{"compound": "ordered BaTe0.2Se0.8", "space_group": "Immm, no. 71", "system": "electron transport", "method": "r2SCAN + SOC", "Seebeck coefficient at 600 K and a carrier concentration of 1e+18 cm⁻³ [μV K⁻¹]": -585, "Seebeck coefficient at 600 K and a carrier concentration of 1e+19 cm⁻³ [μV K⁻¹]": -388, "Seebeck coefficient at 600 K and a carrier concentration of 1e+20 cm⁻³ [μV K⁻¹]": -199, "Seebeck coefficient at 600 K and a carrier concentration of 1e+21 cm⁻³ [μV K⁻¹]": -65}
{"compound": "wolframite-type MgWO4", "space_group": "P2/c", "system": "electrons", "method": "HSE06 + SOC", "Seebeck coefficient at 600 K and a carrier concentration of 1e+18 cm⁻³ [μV K⁻¹]": -735, "Seebeck coefficient at 600 K and a carrier concentration of 1e+19 cm⁻³ [μV K⁻¹]": -537, "Seebeck coefficient at 600 K and a carrier concentration of 1e+20 cm⁻³ [μV K⁻¹]": -342, "Seebeck coefficient at 600 K and a carrier concentration of 1e+21 cm⁻³ [μV K⁻¹]": -168}
{"compound": "KLaS2", "space_group": "R-3m", "system": "holes", "method": "r2SCAN + SOC", "Seebeck coefficient at 600 K and a carrier concentration of 1e+18 cm⁻³ [μV K⁻¹]": 803, "Seebeck coefficient at 600 K and a carrier concentration of 1e+19 cm⁻³ [μV K⁻¹]": 605, "Seebeck coefficient at 600 K and a carrier concentration of 1e+20 cm⁻³ [μV K⁻¹]": 410, "Seebeck coefficient at 600 K and a carrier concentration of 1e+21 cm⁻³ [μV K⁻¹]": 236}
{"compound": "Hg2CdS3", "space_group": "Cc", "system": "electrons", "method": "HSE06 + SOC", "Seebeck coefficient at 600 K and a carrier concentration of 1e+18 cm⁻³ [μV K⁻¹]": -293, "Seebeck coefficient at 600 K and a carrier concentration of 1e+19 cm⁻³ [μV K⁻¹]": -125}
{"compound": "yavapaiite-type BaTi(PO4)2", "system": "electron transport", "method": "HSE06 + SOC", "Seebeck coefficient at 600 K and a carrier concentration of 1e+18 cm⁻³ [μV K⁻¹]": -768, "Seebeck coefficient at 600 K and a carrier concentration of 1e+19 cm⁻³ [μV K⁻¹]": -570, "Seebeck coefficient at 600 K and a carrier concentration of 1e+20 cm⁻³ [μV K⁻¹]": -371, "Seebeck coefficient at 600 K and a carrier concentration of 1e+21 cm⁻³ [μV K⁻¹]": -168}
{"compound": "beta-silver bismuth selenide", "system": "electron transport", "method": "r2SCAN + SOC", "remark": "The undoped crystal's own electrons and holes change the coefficient by 10 μV/K or more up to 10¹⁸ per cm³ at 300 K, up to 10¹⁹ at 600 K and up to 10²⁰ at 900 K, and the second set's often at heavier doping and lower temperature too. Those values, of which some even have their sign reversed, hang on the gap, and on giving electrons and holes the same relaxation time. r2SCAN usually makes a gap too narrow. HSE06 gives these bands a gap of 0.38 eV", "Seebeck coefficient at 600 K and a carrier concentration of 1e+18 cm⁻³ [μV K⁻¹]": 91, "Seebeck coefficient at 600 K and a carrier concentration of 1e+19 cm⁻³ [μV K⁻¹]": -106, "Seebeck coefficient at 600 K and a carrier concentration of 1e+20 cm⁻³ [μV K⁻¹]": -153, "Seebeck coefficient at 600 K and a carrier concentration of 1e+21 cm⁻³ [μV K⁻¹]": -78}
{"compound": "Ag2MgTiSe4", "space_group": "I-4, no. 82", "system": "electron transport", "method": "r2SCAN + SOC", "remark": "The undoped crystal's own electrons and holes change the coefficient by 10 μV/K or more up to 10¹⁸ per cm³ at 900 K, and the second set's often at heavier doping and lower temperature too. Those values hang on the gap, and on giving electrons and holes the same relaxation time. r2SCAN usually makes a gap too narrow. HSE06 gives these bands a gap of 2.02 eV", "Seebeck coefficient at 600 K and a carrier concentration of 1e+18 cm⁻³ [μV K⁻¹]": -702, "Seebeck coefficient at 600 K and a carrier concentration of 1e+19 cm⁻³ [μV K⁻¹]": -504, "Seebeck coefficient at 600 K and a carrier concentration of 1e+20 cm⁻³ [μV K⁻¹]": -308, "Seebeck coefficient at 600 K and a carrier concentration of 1e+21 cm⁻³ [μV K⁻¹]": -126}
{"compound": "ordered Ba1.5Sr0.5Ge", "space_group": "Ibam, no. 72", "system": "hole transport", "method": "HSE06 + SOC", "Seebeck coefficient at 600 K and a carrier concentration of 1e+18 cm⁻³ [μV K⁻¹]": 11, "Seebeck coefficient at 600 K and a carrier concentration of 1e+19 cm⁻³ [μV K⁻¹]": 304, "Seebeck coefficient at 600 K and a carrier concentration of 1e+20 cm⁻³ [μV K⁻¹]": 176, "Seebeck coefficient at 600 K and a carrier concentration of 1e+21 cm⁻³ [μV K⁻¹]": 45}